Relaxed structures from a DFT study of an adlayer of dmap on Al/Cu-terminated η2-CuAl(001) (axes b < c < a)

They can include metastable forms and reference structures, such as a clean host or a free molecule. Learned potentials proposed many of the starting structures, and made any amorphous part.

A slab (Al60C15Cu55H36N3O3), relaxed in rev-vdW-DF2 with the first 80 atoms held:
172
Lattice="11.861 0 0 -5.7262 10.3872 0 0 0 32.5" pbc="T T F"
Al 3.222 1.439 6
Cu 5.719 1.651 6.026
Al -0.295 3.516 6
Cu 2.202 3.728 6.026
Al 8.048 5.594 6
Cu -1.315 5.806 6.026
Al 4.531 7.671 6
Cu 7.028 7.883 6.026
Al 1.013 9.749 6
Cu 3.511 9.961 6.026
Al 8.217 1.863 6.053
Al 4.699 3.94 6.053
Al 1.182 6.018 6.053
Al -2.335 8.095 6.053
Al 6.008 10.173 6.053
Cu 1.074 1.818 7.314
Cu 9.417 3.895 7.314
Cu 5.9 5.973 7.314
Cu 2.382 8.05 7.314
Cu -1.135 10.128 7.314
Cu 10.333 1.429 7.399
Cu 6.815 3.507 7.399
Cu 3.298 5.584 7.399
Cu -0.219 7.662 7.399
Cu -3.737 9.739 7.399
Al 5.745 1.694 8.638
Al 2.228 3.772 8.638
Al -1.29 5.849 8.638
Al 7.054 7.926 8.638
Al 3.536 10.004 8.638
Al 2.954 0.985 8.86
Al -0.563 3.063 8.86
Al 7.78 5.14 8.86
Al 4.263 7.217 8.86
Al 0.745 9.295 8.86
Al 0.163 0.276 9.083
Al 8.507 2.353 9.083
Al 4.989 4.431 9.083
Al 1.472 6.508 9.083
Al -2.046 8.586 9.083
Cu 7.436 0.541 10.321
Cu 3.919 2.618 10.321
Cu 0.401 4.696 10.321
Cu -3.116 6.773 10.321
Cu 5.227 8.851 10.321
Cu 4.834 0.152 10.406
Cu 1.317 2.229 10.406
Cu -2.201 4.307 10.406
Cu 6.143 6.384 10.406
Cu 2.625 8.462 10.406
Al 9.552 0.107 11.668
Cu 0.189 0.319 11.694
Al 2.686 0.531 11.72
Al 6.035 2.185 11.668
Cu 8.532 2.397 11.694
Al -0.832 2.608 11.72
Al 2.517 4.262 11.668
Cu 5.015 4.474 11.694
Al 7.512 4.686 11.72
Al -1 6.34 11.668
Cu 1.497 6.551 11.694
Al 3.995 6.763 11.72
Al -4.518 8.417 11.668
Cu -2.02 8.629 11.694
Al 0.477 8.841 11.72
Cu 7.404 0.486 12.982
Cu 3.886 2.564 12.982
Cu 0.369 4.641 12.982
Cu -3.148 6.718 12.982
Cu 5.195 8.796 12.982
Cu 4.802 0.097 13.067
Cu 1.284 2.175 13.067
Cu -2.233 4.252 13.067
Cu 6.111 6.33 13.067
Cu 2.593 8.407 13.067
Al 0.214 0.362 14.305
Al 8.557 2.44 14.305
Al 5.04 4.517 14.305
Al 1.523 6.595 14.305
Al -1.995 8.672 14.305
Al 2.291 3.848 14.519
Al 5.762 1.739 14.574
Al -1.275 5.899 14.568
Al 7.071 7.974 14.607
Al 3.568 10.043 14.603
Al 2.954 1.053 14.734
Al -0.518 3.084 14.729
Al 7.8 5.16 14.687
Al 4.278 7.253 14.696
Al 0.751 9.306 14.675
Cu 3.192 5.484 16.043
Cu 7.705 0.985 16.139
Cu 10.309 1.286 16.095
Cu 6.742 3.372 16.07
Cu 0.637 5.112 16.102
Cu -0.259 7.49 16.073
Cu -3.835 9.652 16.071
Cu 4.223 3.085 16.235
Cu -2.828 7.253 16.19
Cu 5.493 9.328 16.231
Al 9.012 3.174 16.985
Al 5.466 5.302 16.975
Al -1.562 9.383 16.994
Cu 7.915 5.35 17.142
Cu 0.864 9.427 17.118
Cu 3.079 1.163 17.228
Cu -0.439 3.213 17.238
Al 1.983 3.355 17.249
Cu 4.323 7.438 17.152
Al 0.53 0.825 17.538
Al 5.625 1.377 17.514
Al -1.407 5.59 17.537
Al 1.848 7.107 17.493
Al 3.31 9.704 17.541
Al 6.891 7.676 17.552
O 1.696 6.287 19.04
O -4.442 8.13 19.173
O 3.289 10.317 19.221
H 8.083 2.133 19.305
H 6.505 3.912 19.307
H -0.622 8.056 19.443
H 4.762 3.573 19.528
H -2.409 7.847 19.518
H 1.286 9.913 19.492
N 6.029 1.874 19.632
H 8.471 5.724 19.707
N -1.298 6.062 19.693
N 0.408 0.515 19.792
H -0.064 2.571 19.794
H 5.024 9.446 19.835
H 10.393 1.465 19.935
C 5.776 3.315 19.873
C -1.444 7.517 19.933
H -3.288 10.34 19.911
C 7.848 0.09 19.978
C 7.442 1.584 20.014
H 2.118 1.709 19.996
H 9.47 4.296 20.13
H 0.069 4.507 20.054
H 5.162 7.043 20.211
H 5.178 0.034 20.285
C 1.767 0.719 20.321
H 4.083 1.436 20.257
C -0.435 1.645 20.254
C -2.496 5.384 20.252
C 1.194 6.311 20.329
C -0.114 5.524 20.433
C 6.836 8.409 20.409
C 5.953 9.654 20.377
C 5.099 1.109 20.489
H 1.017 7.352 20.679
C 5.979 7.244 20.923
H 7.611 2.01 21.025
H 5.868 3.538 20.953
H 2.385 4.621 20.994
H 6.591 6.334 21.009
H -1.424 7.721 21.022
H -4.199 8.568 21.14
H 3.169 6.206 21.201
H -2.595 5.63 21.326
C 2.213 5.672 21.283
H 2.652 8.856 21.31
H 1.761 0.675 21.428
H -0.383 1.727 21.358
C 2.338 9.907 21.381
H 5.674 9.889 21.425
H -0.397 5.458 21.503
H 5.316 1.306 21.555
H 8.857 0.081 21.902
H 5.546 7.466 21.912
H 1.421 9.962 21.99
H 1.876 5.705 22.331

A slab (Al60C20Cu55H48N4O4), relaxed in rev-vdW-DF2 with the first 80 atoms held:
191
Lattice="11.861 0 0 -5.7262 10.3872 0 0 0 32.5" pbc="T T F"
Al 3.222 1.439 6
Cu 5.719 1.651 6.026
Al -0.295 3.516 6
Cu 2.202 3.728 6.026
Al 8.048 5.594 6
Cu -1.315 5.806 6.026
Al 4.531 7.671 6
Cu 7.028 7.883 6.026
Al 1.013 9.749 6
Cu 3.511 9.961 6.026
Al 8.217 1.863 6.053
Al 4.699 3.94 6.053
Al 1.182 6.018 6.053
Al -2.335 8.095 6.053
Al 6.008 10.173 6.053
Cu 1.074 1.818 7.314
Cu 9.417 3.895 7.314
Cu 5.9 5.973 7.314
Cu 2.382 8.05 7.314
Cu -1.135 10.128 7.314
Cu 10.333 1.429 7.399
Cu 6.815 3.507 7.399
Cu 3.298 5.584 7.399
Cu -0.219 7.662 7.399
Cu -3.737 9.739 7.399
Al 5.745 1.694 8.638
Al 2.228 3.772 8.638
Al -1.29 5.849 8.638
Al 7.054 7.926 8.638
Al 3.536 10.004 8.638
Al 2.954 0.985 8.86
Al -0.563 3.063 8.86
Al 7.78 5.14 8.86
Al 4.263 7.217 8.86
Al 0.745 9.295 8.86
Al 0.163 0.276 9.083
Al 8.507 2.353 9.083
Al 4.989 4.431 9.083
Al 1.472 6.508 9.083
Al -2.046 8.586 9.083
Cu 7.436 0.541 10.321
Cu 3.919 2.618 10.321
Cu 0.401 4.696 10.321
Cu -3.116 6.773 10.321
Cu 5.227 8.851 10.321
Cu 4.834 0.152 10.406
Cu 1.317 2.229 10.406
Cu -2.201 4.307 10.406
Cu 6.143 6.384 10.406
Cu 2.625 8.462 10.406
Al 9.552 0.107 11.668
Cu 0.189 0.319 11.694
Al 2.686 0.531 11.72
Al 6.035 2.185 11.668
Cu 8.532 2.397 11.694
Al -0.832 2.608 11.72
Al 2.517 4.262 11.668
Cu 5.015 4.474 11.694
Al 7.512 4.686 11.72
Al -1 6.34 11.668
Cu 1.497 6.551 11.694
Al 3.995 6.763 11.72
Al -4.518 8.417 11.668
Cu -2.02 8.629 11.694
Al 0.477 8.841 11.72
Cu 7.404 0.486 12.982
Cu 3.886 2.564 12.982
Cu 0.369 4.641 12.982
Cu -3.148 6.718 12.982
Cu 5.195 8.796 12.982
Cu 4.802 0.097 13.067
Cu 1.284 2.175 13.067
Cu -2.233 4.252 13.067
Cu 6.111 6.33 13.067
Cu 2.593 8.407 13.067
Al 0.214 0.362 14.305
Al 8.557 2.44 14.305
Al 5.04 4.517 14.305
Al 1.523 6.595 14.305
Al -1.995 8.672 14.305
Al -1.231 5.948 14.516
Al 3.587 10.101 14.507
Al 2.948 0.971 14.624
Al 5.787 1.723 14.584
Al 2.249 3.805 14.592
Al 7.068 7.962 14.562
Al -0.571 3.126 14.729
Al 7.822 5.147 14.704
Al 4.254 7.27 14.713
Al 0.79 9.308 14.721
Cu -3.798 9.557 16.048
Cu 10.214 1.324 16.067
Cu 4.191 3.064 16.114
Cu 6.778 3.341 16.109
Cu 3.178 5.482 16.087
Cu -2.859 7.207 16.135
Cu -0.295 7.529 16.112
Cu 7.658 1.014 16.224
Cu 0.694 5.138 16.157
Cu 5.504 9.29 16.197
Al 0.621 1.045 16.989
Cu 3.07 1.107 17.012
Al 5.455 5.216 16.983
Cu -0.387 3.219 17.198
Cu 7.903 5.289 17.16
Al -1.503 5.418 17.231
Cu 4.337 7.382 17.182
Cu 0.731 9.502 17.177
Al 3.21 9.533 17.167
Al 8.928 2.961 17.524
Al 6.903 7.6 17.501
Al -1.725 9.158 17.517
Al 5.445 1.404 17.556
Al 2.148 3.54 17.572
Al 1.745 7.094 17.589
H 2.484 1.376 19.046
O -2.177 9.117 19.205
O 8.718 2.719 19.253
O 2.727 3.43 19.262
O 1.478 6.751 19.296
H 6.686 3.519 19.395
H 4.916 3.946 19.494
H -3.119 6.529 19.611
N 7.053 7.79 19.635
H 5.675 9.367 19.606
H -4.469 9.879 19.616
N 5.339 1.896 19.658
H 5.064 7.067 19.683
H 10.513 0.862 19.807
H 7.336 1.218 19.836
C 2.739 2.141 19.833
C 5.727 3.312 19.881
H 3.235 8.754 19.905
H 6.327 5.832 19.962
H 3.334 6.246 20.034
C 6.669 9.164 20.027
H 0.347 10.336 20.031
H -1.348 3.33 20.085
C 6.026 6.867 20.172
C -3.503 7.357 20.235
C 6.353 0.987 20.26
C 9.611 2.732 20.35
H -0.731 7.098 20.294
C 4.07 1.661 20.417
C 2.417 6.785 20.355
C -2.444 8.439 20.391
H 3.97 0.575 20.537
H 0.686 2.224 20.466
C 10.039 1.31 20.693
C 2.775 8.216 20.749
C 1.671 2.035 20.915
H 9.166 0.699 20.967
H 5.831 3.49 20.967
C -1.189 7.816 20.991
H 1.86 8.759 21.035
H -2.833 9.18 21.127
H 6.617 9.258 21.126
H 8.636 4.455 21.236
H 1.552 5.012 21.227
H -3.713 6.951 21.241
H -0.444 8.599 21.191
H 5.927 7.014 21.263
H 1.659 1.045 21.396
H 6.377 1.127 21.358
H 4.226 2.108 21.419
H 10.741 1.289 21.539
C 8.879 3.402 21.524
H 7.921 2.876 21.648
H 4.254 5.075 21.577
C 1.839 6.03 21.562
H 3.464 8.227 21.606
H 1.849 2.795 21.691
H 0.922 6.549 21.876
H -1.416 7.31 21.943
H -0.402 3.849 22.012
C 3.812 5.031 22.579
H 3.445 3.99 22.738
H -1.296 5.232 22.705
N 2.758 6.019 22.704
N 9.573 3.339 22.803
C -1.08 4.144 22.822
H 4.604 5.222 23.323
H -0.555 4.004 23.778
H 8.327 4.775 23.797
H 7.806 3.061 23.907
C 8.687 3.721 23.889
C 2.088 5.898 23.985
H 1.604 4.904 24.132
H 1.316 6.674 24.082
H 2.817 6.033 24.799
H 9.211 3.626 24.851

A slab (Al60C20Cu55H48N4O4), relaxed in rev-vdW-DF2 with the first 80 atoms held:
191
Lattice="11.861 0 0 -5.7262 10.3872 0 0 0 32.5" pbc="T T F"
Al 3.222 1.439 6
Cu 5.719 1.651 6.026
Al -0.295 3.516 6
Cu 2.202 3.728 6.026
Al 8.048 5.594 6
Cu -1.315 5.806 6.026
Al 4.531 7.671 6
Cu 7.028 7.883 6.026
Al 1.013 9.749 6
Cu 3.511 9.961 6.026
Al 8.217 1.863 6.053
Al 4.699 3.94 6.053
Al 1.182 6.018 6.053
Al -2.335 8.095 6.053
Al 6.008 10.173 6.053
Cu 1.074 1.818 7.314
Cu 9.417 3.895 7.314
Cu 5.9 5.973 7.314
Cu 2.382 8.05 7.314
Cu -1.135 10.128 7.314
Cu 10.333 1.429 7.399
Cu 6.815 3.507 7.399
Cu 3.298 5.584 7.399
Cu -0.219 7.662 7.399
Cu -3.737 9.739 7.399
Al 5.745 1.694 8.638
Al 2.228 3.772 8.638
Al -1.29 5.849 8.638
Al 7.054 7.926 8.638
Al 3.536 10.004 8.638
Al 2.954 0.985 8.86
Al -0.563 3.063 8.86
Al 7.78 5.14 8.86
Al 4.263 7.217 8.86
Al 0.745 9.295 8.86
Al 0.163 0.276 9.083
Al 8.507 2.353 9.083
Al 4.989 4.431 9.083
Al 1.472 6.508 9.083
Al -2.046 8.586 9.083
Cu 7.436 0.541 10.321
Cu 3.919 2.618 10.321
Cu 0.401 4.696 10.321
Cu -3.116 6.773 10.321
Cu 5.227 8.851 10.321
Cu 4.834 0.152 10.406
Cu 1.317 2.229 10.406
Cu -2.201 4.307 10.406
Cu 6.143 6.384 10.406
Cu 2.625 8.462 10.406
Al 9.552 0.107 11.668
Cu 0.189 0.319 11.694
Al 2.686 0.531 11.72
Al 6.035 2.185 11.668
Cu 8.532 2.397 11.694
Al -0.832 2.608 11.72
Al 2.517 4.262 11.668
Cu 5.015 4.474 11.694
Al 7.512 4.686 11.72
Al -1 6.34 11.668
Cu 1.497 6.551 11.694
Al 3.995 6.763 11.72
Al -4.518 8.417 11.668
Cu -2.02 8.629 11.694
Al 0.477 8.841 11.72
Cu 7.404 0.486 12.982
Cu 3.886 2.564 12.982
Cu 0.369 4.641 12.982
Cu -3.148 6.718 12.982
Cu 5.195 8.796 12.982
Cu 4.802 0.097 13.067
Cu 1.284 2.175 13.067
Cu -2.233 4.252 13.067
Cu 6.111 6.33 13.067
Cu 2.593 8.407 13.067
Al 0.214 0.362 14.305
Al 8.557 2.44 14.305
Al 5.04 4.517 14.305
Al 1.523 6.595 14.305
Al -1.995 8.672 14.305
Al -1.229 5.95 14.51
Al 3.583 10.1 14.513
Al 2.948 0.974 14.626
Al 5.782 1.72 14.589
Al 2.248 3.803 14.593
Al 7.07 7.966 14.554
Al -0.574 3.126 14.731
Al 7.823 5.147 14.705
Al 4.253 7.264 14.709
Al 0.79 9.309 14.723
Cu -3.8 9.557 16.045
Cu 10.209 1.327 16.077
Cu 4.188 3.064 16.12
Cu 6.77 3.344 16.11
Cu 3.173 5.478 16.089
Cu -2.863 7.206 16.129
Cu -0.296 7.529 16.11
Cu 7.651 1.013 16.221
Cu 0.691 5.132 16.155
Cu 5.493 9.292 16.182
Al 0.63 1.051 16.977
Cu 3.087 1.095 17.016
Al 5.443 5.215 16.991
Cu -0.391 3.217 17.201
Cu 7.89 5.298 17.163
Al -1.513 5.414 17.216
Cu 4.318 7.387 17.174
Cu 0.722 9.506 17.182
Al 3.204 9.54 17.18
Al 8.897 2.966 17.517
Al 6.885 7.607 17.471
Al -1.728 9.147 17.523
Al 5.457 1.42 17.58
Al 2.149 3.524 17.585
Al 1.74 7.092 17.588
H 2.505 1.347 19.06
O -2.175 9.082 19.21
O 8.753 2.755 19.268
O 2.724 3.401 19.277
O 1.444 6.71 19.277
H 6.703 3.556 19.459
H 4.925 3.966 19.53
H 5.73 9.523 19.48
H -1.076 2.892 19.65
H -3.241 6.518 19.601
H 4.958 7.281 19.639
N 6.995 7.858 19.587
H -4.384 9.915 19.553
N 5.369 1.913 19.671
H 9.968 0.528 19.761
H 7.373 1.265 19.837
C 2.758 2.112 19.847
C 5.735 3.333 19.921
H 6.123 5.959 19.933
C 6.69 9.26 19.942
H 3.268 6.172 20.073
C 5.904 7.016 20.132
H 3.108 8.691 20.061
H 0.405 10.367 20.081
C 9.832 2.628 20.174
H -0.827 7.006 20.246
C -3.595 7.37 20.212
C 6.401 1.026 20.28
C 4.101 1.645 20.421
C 2.331 6.685 20.381
C -2.486 8.4 20.382
H 4.019 0.555 20.521
H 0.712 2.151 20.52
C 9.925 1.182 20.646
H -2.407 4.612 20.844
C 1.708 1.983 20.947
C 2.656 8.095 20.87
H 5.82 3.487 21.011
C -1.266 7.705 20.974
H 6.603 9.371 21.038
H 1.497 4.831 21.087
H -2.841 9.148 21.128
H 9.038 0.906 21.232
H -3.838 6.991 21.22
H 5.816 7.184 21.221
H -0.495 8.45 21.216
H 1.731 8.602 21.186
H 10.821 1.004 21.26
C 9.701 3.648 21.318
H 1.734 0.99 21.424
H 6.452 1.208 21.369
H 4.248 2.076 21.431
C 1.676 5.849 21.491
H 1.881 2.742 21.723
H 0.696 6.297 21.706
H 3.339 8.071 21.732
H -1.167 3.779 21.803
H 7.414 4.928 21.833
H 4.275 5.434 21.831
H -1.522 7.16 21.898
N 8.675 3.325 22.319
H 3.515 3.996 22.559
C 7.896 4.485 22.714
C 3.67 5.092 22.681
N 2.426 5.839 22.751
H 9.805 1.781 23.21
H 8.509 5.274 23.213
H 7.106 4.181 23.42
C 9.237 2.675 23.495
H 4.25 5.25 23.605
H 1.276 4.309 23.732
C 1.606 5.369 23.853
H 0.706 5.995 23.943
H 9.922 3.35 24.06
H 8.428 2.363 24.172
H 2.171 5.438 24.795

A slab (Al60C25Cu55H60N5O5), relaxed in rev-vdW-DF2 with the first 80 atoms held:
210
Lattice="11.861 0 0 -5.7262 10.3872 0 0 0 32.5" pbc="T T F"
Al 3.222 1.439 6
Cu 5.719 1.651 6.026
Al -0.295 3.516 6
Cu 2.202 3.728 6.026
Al 8.048 5.594 6
Cu -1.315 5.806 6.026
Al 4.531 7.671 6
Cu 7.028 7.883 6.026
Al 1.013 9.749 6
Cu 3.511 9.961 6.026
Al 8.217 1.863 6.053
Al 4.699 3.94 6.053
Al 1.182 6.018 6.053
Al -2.335 8.095 6.053
Al 6.008 10.173 6.053
Cu 1.074 1.818 7.314
Cu 9.417 3.895 7.314
Cu 5.9 5.973 7.314
Cu 2.382 8.05 7.314
Cu -1.135 10.128 7.314
Cu 10.333 1.429 7.399
Cu 6.815 3.507 7.399
Cu 3.298 5.584 7.399
Cu -0.219 7.662 7.399
Cu -3.737 9.739 7.399
Al 5.745 1.694 8.638
Al 2.228 3.772 8.638
Al -1.29 5.849 8.638
Al 7.054 7.926 8.638
Al 3.536 10.004 8.638
Al 2.954 0.985 8.86
Al -0.563 3.063 8.86
Al 7.78 5.14 8.86
Al 4.263 7.217 8.86
Al 0.745 9.295 8.86
Al 0.163 0.276 9.083
Al 8.507 2.353 9.083
Al 4.989 4.431 9.083
Al 1.472 6.508 9.083
Al -2.046 8.586 9.083
Cu 7.436 0.541 10.321
Cu 3.919 2.618 10.321
Cu 0.401 4.696 10.321
Cu -3.116 6.773 10.321
Cu 5.227 8.851 10.321
Cu 4.834 0.152 10.406
Cu 1.317 2.229 10.406
Cu -2.201 4.307 10.406
Cu 6.143 6.384 10.406
Cu 2.625 8.462 10.406
Al 9.552 0.107 11.668
Cu 0.189 0.319 11.694
Al 2.686 0.531 11.72
Al 6.035 2.185 11.668
Cu 8.532 2.397 11.694
Al -0.832 2.608 11.72
Al 2.517 4.262 11.668
Cu 5.015 4.474 11.694
Al 7.512 4.686 11.72
Al -1 6.34 11.668
Cu 1.497 6.551 11.694
Al 3.995 6.763 11.72
Al -4.518 8.417 11.668
Cu -2.02 8.629 11.694
Al 0.477 8.841 11.72
Cu 7.404 0.486 12.982
Cu 3.886 2.564 12.982
Cu 0.369 4.641 12.982
Cu -3.148 6.718 12.982
Cu 5.195 8.796 12.982
Cu 4.802 0.097 13.067
Cu 1.284 2.175 13.067
Cu -2.233 4.252 13.067
Cu 6.111 6.33 13.067
Cu 2.593 8.407 13.067
Al 0.214 0.362 14.305
Al 8.557 2.44 14.305
Al 5.04 4.517 14.305
Al 1.523 6.595 14.305
Al -1.995 8.672 14.305
Al 5.821 1.804 14.474
Al 7.17 7.946 14.524
Al 3.552 10.094 14.534
Al -1.278 5.895 14.646
Al 4.263 7.221 14.618
Al 3.038 0.979 14.746
Al -0.568 3.14 14.739
Al 2.15 3.714 14.734
Al 7.788 5.156 14.69
Al 0.759 9.398 14.854
Cu 5.49 9.16 15.862
Cu 10.202 1.411 16.035
Cu 3.236 5.458 16.004
Cu 6.805 3.309 16.066
Cu -0.356 7.583 16.117
Cu -3.866 9.609 16.101
Cu 7.723 0.933 16.245
Cu 4.162 3.092 16.162
Cu 0.671 5.202 16.305
Cu -2.83 7.224 16.27
Al 5.546 5.233 16.899
Al 1.967 7.393 16.866
Al 5.349 1.239 17.102
Cu 2.519 1.479 17.115
Cu 8.066 5.179 17.136
Cu 4.371 7.387 17.06
Cu 0.1 3.012 17.152
Al 0.2 0.586 17.445
Al 6.862 7.586 17.442
Cu 0.76 9.452 17.441
Al 3.65 9.776 17.401
Al -1.829 9.306 17.477
Al 8.808 2.846 17.752
Al -1.386 5.456 17.751
Al 2.435 3.917 17.896
O 5.067 10.287 18.696
H 6.508 4.147 19.005
O -2.214 9.433 19.199
H 2.818 7.98 19.336
O 8.461 2.395 19.461
O -1.19 5.846 19.488
H 1.392 6.931 19.544
H 4.597 7.201 19.514
H 2.631 10.365 19.526
H 5.759 2.666 19.602
H -0.534 3.178 19.596
O 3.055 4.234 19.55
N 6.683 7.673 19.557
N 1 9.016 19.585
H 5.672 5.827 19.735
H 7.993 6.008 19.669
H -4.44 9.641 19.754
H 6.818 0.7 19.903
H 1.401 2.128 19.855
C 6.364 3.538 19.908
H -3.076 7.594 19.867
C 1.864 7.87 19.867
H 0.684 5.185 20
C 5.521 6.871 20.003
C 5.263 9.75 20.026
H 4.756 0.424 20.107
C 7.894 7.009 20.111
H -0.622 7.803 20.144
C 1.698 10.199 20.079
H 3.067 1.618 20.158
H 4.436 9.048 20.208
C 6.595 9.033 20.163
C -1.363 9.781 20.269
C 7.719 3.1 20.442
C -0.35 5.176 20.408
C -0.216 8.793 20.397
C -0.739 3.716 20.54
C 2.228 2.195 20.573
H 5.797 4.114 20.649
H -1.806 3.603 20.732
H 8.277 4.02 20.713
C 2.648 3.639 20.779
H 10.015 1.087 20.857
H -0.068 1.091 21.042
H 2.071 7.832 20.952
C 10.894 0.466 21.059
H 5.427 6.94 21.1
H 1.951 10.093 21.148
H 1.78 4.197 21.164
H 7.785 6.92 21.206
H 6.789 8.909 21.246
H -0.174 3.225 21.343
H 2.845 6.091 21.443
H 1.91 1.743 21.524
H 0.118 8.773 21.454
H -3.094 10.245 21.512
H 6.44 1.778 21.587
C -2.132 9.736 21.595
H 4.467 2.899 21.738
H 0.595 6.626 21.718
C 7.338 2.381 21.787
C -0.186 5.863 21.803
C 3.662 3.623 21.944
H -2.301 8.688 21.882
H -2.751 5.071 22.021
H 10.79 0.03 22.065
H 6.994 3.226 22.427
N 4.271 4.884 22.357
C 3.304 5.961 22.427
H -1.55 10.227 22.393
H 0.236 5.08 22.481
N -1.306 6.532 22.461
N 8.233 1.522 22.558
H 9.88 2.828 22.593
H 3.81 6.9 22.709
H 3.071 3.2 22.796
C -2.361 5.63 22.878
H 6.688 0.146 22.992
H 2.502 5.77 23.179
C 9.256 2.253 23.281
H -3.191 6.205 23.321
H -0.028 7.958 23.356
C 7.456 0.738 23.512
H 5.625 3.886 23.627
C 4.928 4.733 23.647
H -2.005 4.907 23.646
C -0.811 7.238 23.636
H 9.904 1.548 23.824
H 5.494 5.646 23.891
H 8.814 2.955 24.027
H 8.121 0.048 24.053
H -1.634 7.791 24.115
H 6.939 1.376 24.267
H -0.379 6.54 24.391
H 4.194 4.549 24.468
